First-principles data

DFT-PBE run on TaMo₃S₆Se₂ (Pm), Br_{S} (site 2 of 6), 1/12 substitution (remark: doubtful: it includes the strain energy of another functional's geometry) finished: ΔE_sub = 0.07 eV
MACE-MPA-0 (machine-learned potential) run on YRu3Al2 (P6/mmm), Bi substituting for Al, 1 in 12 finished: ΔE_sub = 2.11 eV
PBE+D3 run on ordered GaP₀.₂₅As₀.₇₅ (P3m1), Sn_{Ga} (site 3 of 4), 1/16 substitution (remark: doubtful: it includes the strain energy of another functional's geometry) finished: ΔE_sub = 1.22 eV
r2SCAN+rVV10 run on trichromium silicide (Pm-3n), Ga_{Si}, 1/8 substitution finished: ΔE_sub = 1.21 eV